PBEsol ΔSCF on r²SCAN+rVV10 geometries predicts that a surface O atom (bonded to 5 Al; 2.2 Å below the adsorbate-free surface's top heavy atom) beside reacted ZnEt2 (split into C2H5Zn (on O) and C2H5 (on Al)) on clean α-Al₂O₃(0001) (surface coverage 0.73 nm⁻²) (remark: its lab check passed, but had no case like this; other products may be lower) has a core-level O 1s binding energy (from the vacuum level of the adsorbate-free surface, calibrated to one measured line) of 535.83 eV and a core-level O 1s binding-energy shift (relative to the substrate's own line) of 0.37 eV.
r²SCAN ΔSCF on r²SCAN+rVV10 geometries predicts that an O atom (in C4H8O; bonded to C, and to Si of the surface) of reacted butanal (inserted into a surface Si-N bond) on amorphous Si3N4 with 4.3 NH2 and 4.3 NH per nm² (coverage 0.86 per nm²) (remark: its lab check passed, but had no case like this; one small patch, and a learned potential made the glass; the surface is metastable, as it has a lower form; other products may be lower) has a core-level O 1s binding energy (from the vacuum level of the adsorbate-free surface, calibrated to one measured line) of 535.31 eV.
r²SCAN ΔSCF on r²SCAN+rVV10 geometries predicts that an O atom (bonded to C, and to Ru of the surface) of intact adsorbed acetic acid on bare Ru(0001) (coverage 0.99 per nm²) has a core-level O 1s binding energy (from the Fermi level, calibrated to one measured line) of 532.27 eV.
PBEsol ΔSCF on r²SCAN+rVV10 geometries predicts that a surface O atom (bonded to 3 Hf, and to Zr of the adsorbate; 1.3 Å below the adsorbate-free surface's top heavy atom) beside the adsorbed product of the step O-H* + Zr(NMe2)4 → O-Zr(NMe2)3* + HNMe2 on hydroxylated monoclinic HfO₂ (1̄11) facet with 2.3 terminal OH and 2.3 μ-OH groups per nm² (surface coverage 0.76 nm⁻²) (remark: its lab check passed, but had no case like this; the product may have lower forms) has a core-level O 1s binding energy (from the vacuum level of the adsorbate-free surface, calibrated to one measured line) of 535.21 eV and a core-level O 1s binding-energy shift (relative to the substrate's own line) of -0.14 eV.
RPBE ΔSCF on r²SCAN+rVV10 geometries gives an O atom (in C8H10O2Ru; bonded to C, and to Ru of the surface; one of 2 alike) of reacted tricarbonyl(2,3-dimethylbutadiene)ruthenium (split into C8H10O2Ru (on Al and Ru) and CO (on Ru)) on clean RuAl(110) (surface coverage 1.00 nm⁻²) (remark: its lab check passed, but had no case like this; other products may be lower) a core-level O 1s binding energy (from the Fermi level, calibrated to one measured line) of 530.74 eV.
HSE06 ΔSCF on r²SCAN+rVV10 geometries gives an O atom (in C5H13O2Si; bonded to C and Si; one of 2 alike) of the adsorbed product of the step Si-H* + Si(nPr)(OMe)3 → Si-Si(nPr)(OMe)2* + MeOH on Si(100)-(2×1), with one H on each dimer atom (coverage 0.85 per nm²) (remark: its lab check passed, but had no case like this; the product may have lower forms) a core-level O 1s binding energy (from the vacuum level of the adsorbate-free surface, calibrated to one measured line) of 536.66 eV.
HSE06 ΔSCF on r²SCAN+rVV10 geometries gives a surface O atom (bonded to H and Si, and to Hf of the adsorbate; donating an H bond to O; level with the adsorbate-free surface's top heavy atom) beside intact adsorbed HfI4 on α-cristobalite SiO₂ (101) with silanol number αOH = 4.9 nm⁻² (single silanols) (surface coverage 0.61 nm⁻²) (remark: its lab check passed, but had no case like this) a core-level O 1s binding energy (from the vacuum level of the adsorbate-free surface, calibrated to one measured line) of 539.14 eV and a core-level O 1s binding-energy shift (relative to the substrate's own line) of 1.19 eV.
PBEsol ΔSCF on r²SCAN geometries gives an O atom (bonded to 3 Hf at 1.98 to 2.27 Å; 4.3 Å into the amorphous HfO2 from the electrode's outer plane) in a stack of amorphous HfO₂ sandwiched between Ti₃AlC(001) electrodes (remark: atoms' shifts narrowly missed their lab check; one small model of the interface; the stack's own moments are left out; the oxide's binding energies are probably too high) a core-level O 1s binding energy (from the Fermi level, calibrated to one measured line) of 531.14 eV.
r²SCAN ΔSCF on r²SCAN+rVV10 geometries gives a surface O atom (bonded to H and In, and to Ga of the adsorbate; 0.1 Å above the adsorbate-free surface's top heavy atom) beside reacted GaMe3 (split into C2H6Ga (on O) and CH3 (on Ga)) on am-InGaZnO₄ with a surface OH concentration of 6.9 per nm² (surface coverage 0.86 nm⁻²) (remark: its lab check passed, but had no case like this; one small patch, and a learned potential made the glass; the surface is metastable, as it has a lower form; other products may be lower) a core-level O 1s binding energy (from the vacuum level of the adsorbate-free surface, calibrated to one measured line) of 536.98 eV, a core-level O 1s binding-energy shift (relative to the substrate's own line) of 2.43 eV, an initial-state part of the O 1s shift (relative to the substrate's own line) of 1.22 eV and a final-state (screening) part of the O 1s shift (relative to the substrate's own line) of 1.21 eV.
PBEsol ΔSCF on r²SCAN+rVV10 geometries predicts that an O atom (bonded to H and C, and to Ti of the surface; donating an H bond to N) of intact adsorbed BuOH on clean TiN(100) (surface coverage 0.86 nm⁻²) (remark: its lab check passed, but had no case like this; the hole is probably overscreened in this small cell) has a core-level O 1s binding energy (from the Fermi level, calibrated to one measured line) of 534.16 eV.
PBEsol ΔSCF on r²SCAN geometries gives an O atom (bonded to 1 Ti at 1.77 Å and 1 Zr at 1.99 Å with an angle of 143°; 3.9 Å from the defect's centre; 1.8 Å into the monoclinic ZrO2(010) from the electrode's outer plane) at Al on Zr's site (3.4 Å into the monoclinic ZrO2(010) from the electrode's outer plane) in a stack of monoclinic ZrO2(010) between TiN(001) electrodes with 5.5 more O per nm² (remark: atoms' shifts narrowly missed their lab check; one small model of the interface; includes a wider rearrangement of the stack; atoms move off their sites; the oxide's binding energies are probably too high) a core-level O 1s binding energy (from the Fermi level, calibrated to one measured line) of 529.72 eV.
PBEsol ΔSCF on r²SCAN+rVV10 geometries gives an O atom (bonded to H and O) of intact adsorbed H2O2 on bare NiSi (010) substrate (Pnma axes, b < a, c) (surface coverage 0.89 nm⁻²) (remark: its lab check passed, but had no case like this; the thin slab distorts; the surface is metastable, as it has a lower form; at best metastable, as a reacted form is lower) a core-level O 1s binding energy (from the Fermi level, calibrated to one measured line) of 531.70 eV.